First-principles data

[r2SCAN meta-GGA] tetragonal MnFe₂ (I4₁/amd): ρ × λ (worst axis) = 80.7 ×10⁻¹⁶ Ω m²
[r2SCAN meta-GGA] Pd5SiBi (P4/mmm) (remark: metallic, and in good metals electrons carry most of the heat): K/G = 3.61, speed of longitudinal sound waves = 4.33 km/s, transverse elastic wave velocity v_t = 1.95 km/s, mean sound velocity v_m = 2.19 km/s, Debye temperature θ_D = 257 K, minimum phonon thermal conductivity = 0.71 W/m·K
[r2SCAN meta-GGA] monoclinic Y₂Pt₆Ga (C2/m): intraband plasma frequency = 3.79 eV, Fermi velocity v_F (rms) = 4.58 ×10⁵ m/s, ρ_0 × λ = 17.0 ×10⁻¹⁶ Ω m², ħω_p,min = 3.54 eV, maximum plasma frequency = 4.09 eV, ρλ along the most favorable axis = 14.9 ×10⁻¹⁶ Ω m²
[r2SCAN meta-GGA] tetragonal V₈Rh (I4/mmm): 3d orbital population per V atom (occupied states) = 4.0, occupied V 3d band centre relative to E_F = -1.45 eV, 4d orbital population per Rh atom (occupied states) = 8.2, occupied Rh 4d band centre relative to E_F = -3.65 eV
[r²SCAN+U] monoclinic NaLa₂NpO₆ (P2₁/c): site-resolved magnetic moment (Np) = 1.79 μ_B
[r²SCAN+rVV10] La4YTe7 (Cm): partial DOS of La 5d states at E_F per eV and La atom = 0.31, partial DOS of La 4f states at E_F per eV and La atom = 0.057, partial DOS of Y 4d states at E_F per eV and Y atom = 0.30, partial DOS of Te 5s states at E_F per eV and Te atom = 0.001, partial DOS of Te 5p states at E_F per eV and Te atom = 0.022
[r2SCAN meta-GGA] LaY2Pt2 (P4/mbm): closest Pt–Pt contact distance = 3.03 angstrom, minimum lanthanum–platinum bond distance d_min = 3.05 angstrom, minimum yttrium–platinum bond distance d_min = 3.05 angstrom
[r2SCAN meta-GGA] orthorhombic SrAu₃In₃ (Pmmn): interband ε_2 at 3 eV = 11, interband ε_2 at 5 eV = 4.2
[r2SCAN meta-GGA] tetragonal TiNi₃Pt₄ (I4/mmm): relative change in magnetic moment per unit volumetric strain, (dM/M)/(dV/V) = 2.00, inverse volume compressibility = 229 GPa
[r2SCAN meta-GGA] monoclinic HgCd₅O₆ (C2/m): interband ε_2 at 3 eV = 3.9, interband ε_2 at 5 eV = 4.4
[r2SCAN meta-GGA] monoclinic Ag₄SiSe₄ (Cm): K/G = 3.32, speed of longitudinal sound waves = 3.14 km/s, transverse elastic wave velocity v_t = 1.46 km/s, mean sound velocity v_m = 1.64 km/s, Debye temperature θ_D = 172 K, minimum phonon thermal conductivity = 0.42 W/m·K
[r2SCAN meta-GGA] orthorhombic Mg₃IrAg₂ (Cmmm): reflectance at 450 nm = 57 %, reflectance at 550 nm = 62 %, reflectance at 633 nm = 71 %, reflectance at 650 nm = 72 %